CaC2-type BaO₂, start: r²SCAN, carriers: holes by G₀W₀@r2SCAN, with spin-orbit coupling where it matters, averaged at 300 K, over all directions => average hole effective mass (G0W0) 2.74 m_e